According to PBE+rVV10L, a (111)-oriented slab of cobalt metal (thickness ~8 Å, Ni replacing the outermost Co atoms) has a work function φ of 4.96 eV.